With transition-state theory on rev-vdW-DF2//r2SCAN+rVV10 (no better than guessing on published processes), we obtain for the initial uptake of RuO4 after the inhibitor isopropanol (100 Pa; a full layer wherever it stays) on bare TiN(100) compared with a-Si₃N₄ terminated by 4.3 NH₂ and 4.3 NH groups per nm² (partial pressure of the precursor: 10 Pa) (remark: this method missed its lab check on sticking probabilities; first steps on ideal surfaces, not a film's selectivity; one patch of a glass that a learned potential made; the slab has a lower form; this approach missed its lab check on selectivity; uptake on Si3N4 is rough; uptake on TiN(100) is rough) a base-10 logarithm of the TiN(100)-to-Si₃N₄ uptake rate ratio at 150 °C of 9.5 and a base-10 logarithm of the TiN(100)-to-Si₃N₄ uptake rate ratio at 250 °C of 9.0.
Calculations on an N atom (in C4H12NSi; bonded to 2 C and Si, and to Al of the surface) of reacted SiMe2(NMe2)2 (split into C4H12NSi (on Al and O) and C2H6N (on Al)) on pristine α-Al₂O₃(0001) (θ = 0.73 nm⁻²) with HSE06 ΔSCF on r2SCAN+rVV10 geometries (remark: its lab check passed, but had no case like this; other products may be lower) yield a N 1s binding energy (referenced to the vacuum level of the adsorbate-free surface, calibrated to one measured line) of 404.70 eV.
Calculations on a Cl atom (bonded to In of the surface; accepting an H bond from O) of reacted HCl (split into Cl (on In) and H (on O)) on OH-terminated amorphous InGaZnO₄ (6.9 OH nm⁻²) (θ = 0.86 nm⁻²) with r2SCAN on r2SCAN+rVV10 geometries (remark: one small patch, and a learned potential made the glass; the surface is metastable, as it has a lower form; other products may be lower) yield a Bader effective charge of chlorine in the ground state of -0.67 e, a final-state partial charge on Cl from Bader analysis, including the charge of the core hole of 0.07 e and an adsorbate's uptake of Bader electrons in response to core ionisation (overstates the charge transfer) of 0.26.
Calculations on an ordered monolayer of the amine C8H19N (R-NH2 → RNH2*, R = octyl) on unmodified molybdenum (110) (1-molecule cell, 3.58 molecules/nm²) with rev-vdW-DF2 yield a tail gauche bond count of 0 per cell, an average number of bonds anchoring the adsorbate to the surface of 1 per molecule and an adsorbate nitrogen to surface molybdenum bond length of 2.32 Å.
Calculations on the reaction O-SiH3* + H → O-SiH2* + H2 (hydrogen abstraction by a radical; following O-H* + SiH3(NiPr2) → O-SiH3* + HNiPr2; the grafted Si is bonded to one O of the surface) on OH-terminated α-cristobalite SiO₂(101) with 4.9 OH nm⁻² as single silanols (slab area 1.63 nm² per cell) with transition-state theory on HSE06-D3(BJ)//r2SCAN+rVV10 with a CCSD(T) cluster correction (remark: not checked against measurements) yield a common logarithm of the reaction rate in s⁻¹ per open site under 1 Torr of reactant gas at 100 °C of 5.0, a common logarithm of the reaction rate in s⁻¹ per open site under 1 Torr of reactant gas at 200 °C of 5.1, a common logarithm of the reaction rate in s⁻¹ per open site under 1 Torr of reactant gas at 300 °C of 5.2 and a common logarithm of the reaction rate in s⁻¹ per open site under 1 Torr of reactant gas at 400 °C of 5.3.
Calculations on an isolated neutral Ti–Hg atom pair (lowest-lying state found, classical elastic scattering, repulsive part of the interaction, vs. relative kinetic energy) with scalar-relativistic LDA (remark: not checked against measurements) yield a transport cross-section σtr at E = 100 eV of 4.54 Å², a transport cross-section σtr at E = 300 eV of 2.84 Å², a transport cross-section σtr at E = 1000 eV of 1.58 Å² and a transport cross-section σtr at E = 3000 eV of 0.850 Å².
Calculations on Cu3Au-type ScPt₃ (r2SCAN lattice parameters and atomic positions) with HSE06 + Boltzmann transport with a constant mean free path (remark: the same calculation in r2SCAN missed its lab check) yield a Hall carrier concentration nH at 295 K (from the magnitude of the mean RH) of 1.81 ×10²² cm⁻³ and a μH/λ at 295 K (mean free path λ in nm) of 3.26 cm2/V·s.
Calculations on an MFM capacitor at 0 V (ferroelectric: tetragonal P4mm KNbO₃ (001), both electrodes: Pd (001)) (17 cation planes thick, ending in KO, fcc Pd strained to fit the film, abrupt single-domain model) with r2SCAN+rVV10 (remark: the same calculation in HSE06 missed its lab check) yield a φBn at the interface where P points from the electrode into the film of 1.55 eV, an n-type Schottky barrier with polarisation pointing towards the interface of 0.77 eV, a hole barrier Φh at the interface with negative bound polarization charge of 0.42 eV and a Φp (P pointing toward the interface) of 1.21 eV.
Calculations on the gas-phase dissociative ionization e⁻ + Mg(NH2)(NEtMe) → Mg(NEtMe)⁺ (rearranged) + NH2 + 2 e⁻ with ωB97M-V//ωB97X-D3(BJ) (remark: not checked against measurements) yield a 0 K thermochemical limit for the reaction of 10.22 eV.
With r2SCAN+rVV10, we obtain for the reaction NH3(g) → NH2* + H* (dissociative adsorption) at two neighbouring top atoms (bare Si and bare Si) on H-covered Si(111) surface, apart from the reacting sites (periodic surface cell, 1.15 nm²) a R(N-Si) in the transition-state geometry, new bond of 1.85 Å, a R(H-Si) in the transition-state geometry, new bond of 1.85 Å, a TS bond length of the N–H bond that is cleaved of 1.40 Å and a lower bound on the imaginary frequency of the transition state of 1286 cm^-1.
Calculations on a Si-for-Al substitution (SiAl) in rhombohedral perovskite LaAlO₃ (charge +1, atom: O with 1 Si at 1.81 Å, 1 Al at 2.00 Å and 4 La at 2.54 to 2.86 Å, 1.8 Å from the defect) with HSE06 ΔSCF on r2SCAN geometries (remark: such values missed their lab check) yield an O 1s core-level binding energy shift from the defect-free crystal of 0.48 eV.
With DFT-r2SCAN, we obtain for Sc-substituted wurtzite AlN (41.7% cation-site substitution) (single-domain (0001) epitaxial film, +2% biaxial strain, alloy modeled by one Al₂₈Sc₂₀N₄₈ SQS) (remark: not checked against measurements) a 31 component of the piezoelectric stress tensor e of -0.78 C/m², a 15 component of the piezoelectric stress tensor e of -0.09 C/m² and an effective piezoelectric stress coefficient e31,f of a clamped film of -4.64 C/m².
With PW6B95-D3(BJ)//ωB97X-D3(BJ), we obtain for the gas-phase ligand exchange Ir(acac)(CO)2 + BCl3 → IrCl(CO)2 + BCl2OC(CH3)(CHC(CH3)(O)) (acac: acetylacetonate) (remark: not checked against measurements) a relative enthalpy ΔH of the singlet TS in step 1 of 2 at 298 K (separated reactants as zero) of 1.1 kJ mol⁻¹.
With DFT-PBEsol, we obtain for planar-constrained hexagonal h-AlN with 16.7% of the cations replaced by Ca and 8.33% by Ta (zero pressure, one Al₃₆Ca₈Ta₄N₄₈ SQS) (remark: not checked against measurements) a lattice constant a of 3.447 Å and a c lattice parameter of 4.295 Å.
With HSE06 ΔSCF, we obtain for an O atom (bonded to 1 H at 0.97 Å, 1 Ga at 1.86 Å and 1 Al at 2.06 Å; bonded to the added H; 0.7 Å into the amorphous InGaZnO4 from the interface) at an O vacancy with added 2 H (charge +4; 1.8 Å into the amorphous InGaZnO4 from the interface) in a stack of a-Al₂O₃/a-InGaZnO₄ stack (remark: atoms' shifts narrowly missed their lab check; one small model of the interface; includes a wider rearrangement of the stack; atoms move off their sites; the passivant doesn't stay bonded at the defect; the defect has rebonded away from its first site) an O 1s core-level shift with respect to the mean binding energy in the interior of a-InGaZnO₄ without the defect of 3.08 eV.
Calculations on the reaction [C4H9S]* + MoO2Br2 → Br* + [C4H9S]MoO2Br* at a full inhibitor layer of butanethiol (bound by BuSH → C4H9S* + ½ H2; 5.6 per nm²), less one molecule per cell, on bare (100) face of TiN (simulation cell cross-section 1.78 nm²) with optB88-vdW//r2SCAN+rVV10 (remark: not checked against measurements; a higher saddle may lie on the way; from a constrained structure, not a true saddle; the reference layer relaxed to a lower form; the top may be a constrained point on the way into the layer) yield an apparent barrier (transition state vs. separated reactants) of 0.07 eV.
With transition-state theory on HSE06-D3(BJ)//r2SCAN+rVV10, we obtain for the reaction N-H* + MoCl5 → N-MoCl4* + HCl at a full inhibitor layer of octylphosphonic acid (bound by OctPO3H2 + NH2* → PC8H18O3* + NH3; 4.3 per nm²) on amorphous Si₃N₄ with surface densities of 4.3 NH₂ and 4.3 NH per nm² (1.16 nm² supercell, gas pressure 10 Pa) (remark: not checked against measurements; from a constrained structure, not a true saddle; its edge-sharing tetrahedra may be unusually reactive; one patch of a glass that a learned potential made; other bonds change too; the slab has a lower form; with estimated vibrations) a log10 of the rate constant from the adsorbed state in s⁻¹ at 400 °C of -23.1.
Calculations on the reaction O-[C6H11]* + HfCl4 → O-HfCl3* + [C6H11]Cl at a full inhibitor layer of 3-hexyne (bound by hexyne + H* → C6H11*; 2.7 per nm²), less one molecule per cell, on amorphous TiO₂ surface with an OH density of 4.1 nm⁻² (1.46 nm² supercell, gas pressure 10 Pa) with transition-state theory on optB88-vdW//r2SCAN+rVV10 (remark: not checked against measurements; from a constrained structure, not a true saddle; one patch of a glass that a learned potential made; with estimated vibrations) yield a log10 of the rate constant from the adsorbed state in s⁻¹ at 250 °C of -6.2.
Calculations on H₃PO₄-mediated Si–N bond cleavage in the Si(NH₂)F₂-N(SiH₃)₂ cluster model of SiN_x in water (3 additional explicit water molecules, 1 M etchant, associative mechanism) with ωB97M-V/SMD//B3LYP-D4 (remark: this method missed its lab check; in ωB97M-V/SMD it lies below a neighboring minimum, so is no barrier from that side) yield a free energy at 25 °C of the second activated complex (2 hydrogen transfers) relative to the sum of the individual reactant free energies of 23.4 kJ mol⁻¹.
Calculations on Sb-doped polar orthorhombic Hf₀.₅Zr₀.₅O₂ (Pca2₁) with Sb on 6.25% of cation sites and charge-compensating vacancies on 1.56% of O sites (zero pressure, single Hf₁₅Zr₁₅Sb₂O₆₃ SQS realization, uniform (no nucleation or domain walls) switching through the tetragonal phase) with r2SCAN+rVV10 (remark: the tetragonal structure is distorted) yield a transition-state cell volume normalized per cation site of 33.88 Å³ and a calculated bandgap (at the transition state) of 2.87 eV.
Calculations on the CO⁺ + Rh(CO)₂(NO) + 2e⁻ fragmentation channel of gas-phase Rh(CO)₃(NO) under electron impact with PBE0-D3(BJ)//ωB97X-D3(BJ) (remark: not checked against measurements) yield a 0 K thermochemical limit for the reaction of 15.01 eV.
Calculations on an isolated neutral Be–Br atom pair (lowest electronic state found, relative to the separated-atom limit) with scalar-relativistic ωB97M-V (remark: not checked against measurements) yield an interatomic potential at 1.4 Å of 2.415 eV, an interatomic potential at 1.5 Å of -0.079 eV and an interatomic potential at 1.6 Å of -1.633 eV.
Calculations on gaseous SnCl3(OH) (name: trichloro(hydroxo)tin) with binary-encounter-Bethe (BEB) theory on Hartree-Fock orbitals with an ωB97M-V threshold (remark: not checked against measurements) yield a 200 eV total electron ionisation (EI) cross-section of 10.2 Å², a 500 eV total electron ionisation (EI) cross-section of 5.93 Å² and a 1000 eV total electron ionisation (EI) cross-section of 3.58 Å².
With r2SCAN + dilute-defect thermodynamics, we obtain for an Al self-interstitial (Alᵢ) in Al₅Mo [R-3c] (remark: not checked against measurements; a host atom left its site as it relaxed; may depend on the cell's size) an effective defect formation energy in the stoichiometric compound at low temperature of 4.68 eV.